compound  case  functional  remark  minimum adsorbate–surface Si–Nb distance [angstrom]  d_min(Si_ads-Si_surf) [angstrom]  length of the longest Cl-Si bond within the adsorbed species [angstrom]  intramolecular Si–H bond length of the adsorbed species [angstrom]
SiHCl2 adsorbed on Si-terminated NbSi2(10-12) precovered with 3.9 N(CH3)2 per nm²  1.53 nm² cell  rev-vdW-DF2  the surface itself rearranges; the layer rearranges into a higher form than its reference, and a lower one may exist  2.63  2.91  2.17  1.50